DFT results

surface reaction SiCl₂I₂(ads) → SiCl₂I(ads) + I(ads) on C49-TiSi₂(021) with Si termination (lattice parameters a < c < b) by harmonic transition-state theory on rev-vdW-DF2 (remark: this method missed its lab check on barriers; the surface itself rearranges; a bond is so stretched that an adsorbate may be little more than its pieces) => log10 of the reverse reaction rate per site in s⁻¹ at unit coverages and 300 °C 0.1
wurtzite GaN with Mg on 16.7% of the cation sites and Hf on 16.7% of the cation sites, stress-free, one quasi-random Ga32Mg8Hf8N48 cell, single domain by r2SCAN meta-GGA (remark: not checked against measurements) => e33 1.55 C m⁻², e31 -0.48 C m⁻², e15 -0.25 C m⁻², effective thin-film piezoelectric coefficient e31,f -1.14 C m⁻²
amorphous Si3N4 with 4.3 NH2 and 4.3 NH per nm², carrying the product of Mo(CO)6 → Mo(CO)5* + CO, reaction Mo(CO)5* + H2 → Mo(CO)4(H2)* + CO, 1.16 nm² surface unit cell by r2SCAN+rVV10 (remark: not checked against measurements; its edge-sharing tetrahedra may be unusually reactive; one patch of a glass that a learned potential made; the ligand could probably leave far faster unaided; the slab has a lower form) => E_a from the adsorbed state 1.41 eV, transition-state energy relative to the separated reactants 1.32 eV
bcc Mo(100) roughened by 0.5 monolayer of its own atoms on random lattice sites, 2-sample average, 159 Å² lateral cell by r2SCAN meta-GGA (remark: not checked against measurements; the bare face reconstructs in this cell) => k∥-conserving fraction of electron reflection 0.32, electron interband reflection coefficient 0.45
amorphous indium gallium zinc oxide with an atomic ratio of In:Ga:Zn = 3:1:1, In atom (neighbours O at 2.07, 2.17, 2.18, 2.19 and 2.40 Å; H at 1.91 Å; nearest metal Zn at 3.05 Å; 1.91 Å from the defect) at interstitial H (charge 0; as H on metal; nearest metals In at 1.9 Å, Ga at 2.0 Å, Zn at 2.4 Å, In at 3.5 Å and Zn at 3.6 Å) by LAK on r2SCAN geometries (remark: a learned potential made the glass; the structure isn't a minimum in HSE06; the isotropic part lacks core polarization; this form is never the stable one in HSE06) => isotropic hyperfine interaction with the indium-115 nucleus -244 MHz, ¹¹⁵In A-tensor principal value (smallest by absolute value) -208 MHz, second-strongest principal hyperfine coupling to the indium-115 nucleus -259 MHz, principal ¹¹⁵In hyperfine coupling constant of greatest magnitude -264 MHz
inverse spinel dizinc stannate in P4₁22, Bi_{Sn} center, μ_i = μ_i(pure element) for every species by HSE06 hybrid DFT (remark: not checked against measurements) => defect formation energy E^f for a mid-gap Fermi level 2.61 eV, energetically most favorable charge state, Fermi level halfway between VBM and CBM 1 e, ΔE_f(q = +1) with the Fermi energy at the VBM 0.95 eV, ΔE_f(q = 0) with the Fermi energy at the VBM 3.46 eV, ΔE_f(q = -1) with the Fermi energy at the VBM 6.03 eV
amorphous TiO₂ with 4.1 OH/nm², reaction O-H* + Hf(NMe2)4 → O-Hf(NMe2)3* + HNMe2 (Hf(NMe2)4 = tetrakis(dimethylamido)hafnium), 1.46 nm² supercell, gas pressure 10 Pa by transition-state theory on optB88-vdW//r2SCAN+rVV10 (remark: not checked against measurements; one patch of a glass that a learned potential made) => Arrhenius-form activation energy for release of the gaseous product from the surface at 250 °C 1.27 eV, base-10 logarithm of the product desorption rate constant in s⁻¹ at 250 °C 5.7
the gas-phase dissociative ionization e⁻ + RuI3 → RuI2⁺ + I + 2 e⁻ by r2SCAN-D4//ωB97X-D3(BJ) (remark: not checked against measurements; includes a large, rough spin-orbit shift; a ground state's spin is unsure) => 0 K thermochemical limit for the reaction 10.46 eV
amorphous In-Ga-O with In:Ga = 1:1, O atom (bonded to 3 In and 1 Ga at 1.86 to 2.59 Å), no defects, quench #2 by r2SCAN meta-GGA (remark: such values missed their lab check; a learned potential made the glass) => C_Q (e²qQ/h) of ¹⁷O 3.19 MHz, η (EFG) 0.71
lone Au ad-atom on Ir(111) by transition-state theory on RPBE with r2SCAN+rVV10's prefactor (remark: the same calculation in r2SCAN+rVV10 missed its lab check on barriers; only a scale, as the barrier is under 3 kT) => site-to-site jump frequency per path along the easiest direction at 400 °C 1.2e+11 s⁻¹
low quartz (silicon(IV) oxide), N_{O}-Hᵢ associate, ground-state configuration in each charge state by r2SCAN meta-GGA (remark: not checked against measurements) => E(+/0) - E_VBM 0.47 eV, pressure coefficient of ε(+1/0) − E_V 22 meV/GPa, linear pressure coefficient of E_CBM − ε(+1/0) 71 meV/GPa
bare Cu(111) slab, F atom (bonded to C) of intact adsorbed CF, areal coverage of 1.14 per square nanometer by RPBE ΔSCF on r2SCAN+rVV10 geometries (remark: not checked against measurements) => F 1s core-level shift (CLS) from F bound to H in gas-phase HF after conversion to the vacuum scale by adding the adsorbate-free surface's work function -3.73 eV